Computed values

- VF<sub>4</sub> (vanadium tetrafluoride) (space group P2<sub>1</sub>/c, No. 14), (31-1) surface plane, terminated by F (out of V<sub>2</sub>F<sub>2</sub>) over 2 F, F, V<sub>2</sub>F (out of V<sub>2</sub>F<sub>2</sub>) and F, from the bulk band edges: HSE06 ionization energy 10.45 eV
- Na3AlH6 (space group P21/c), (010) surface, ending in H over H and NaH, from the bulk band edges: HSE06 ionization energy 5.77 eV
- CsDySe<sub>3</sub>Zn (space group Cmcm, No. 63), (011) surface plane, terminated by Zn over Se, Se, Se and Cs, from the bulk band edges: HSE06 (remark: 4f levels left out) ionization energy 5.63 eV
- CsP7 (space group Pbcm), (100) surface, ending in P over 2 P, from the bulk band edges: HSE06 ionization energy 4.50 eV
- SrHfO3 (space group Pnma), (100) surface, ending in 2 O over SrO, from the bulk band edges: HSE06 ionization energy 7.30 eV
- rock-salt SrTe (space group Fm-3m), (210) surface, ending in half a plane of SrTe over SrTe, from the bulk band edges: HSE06 ionization energy 4.92 eV
- KTi2H2F11 (space group P-1), (110) surface, ending in F (out of 3 F) over H, F, 2 F (out of 3 F) and K, from the bulk band edges: r2SCAN ionization energy 10.01 eV
- FeLaN<sub>2</sub> (space group P3<sub>1</sub>21, No. 152), (0001) surface plane, terminated by half a layer of La over N, from the bulk band edges: HSE06 ionization energy 4.03 eV